Calculated properties

Compound  System  Functional  Remark  Result
α-cristobalite SiO2(101) surface with a single-silanol density of 4.9 nm⁻²  reaction O-H* + Y(MeCp)3 → O-Y(MeCp)2* + MeCpH (first ligand exchange), 1.63 nm² cell  rev-vdW-DF2//r2SCAN+rVV10  r2SCAN+rVV10 missed its lab check on barriers  activation barrier (from the adsorbed state) 0.49 eV; transition-state energy (relative to the separated reactants) -0.70 eV; reverse barrier (from the adsorbed products) 0.78 eV; overall barrier (largest rise from any state to a later one, desorption included) 0.73 eV
Si(111) with a full layer of F, one on each top Si atom  etch step (*Si)SiF3 + *Si-F → *Si + *Si + SiF4(g) (SiF4 leaving, with a neighbour's F; once the site has reacted with 2 F2), 1.15 nm² cell  RPBE//r2SCAN+rVV10  r2SCAN+rVV10 missed its lab check on barriers; an adsorbed atom starts beneath the surface  activation barrier 0.90 eV; reverse barrier (from the adsorbed products) 2.03 eV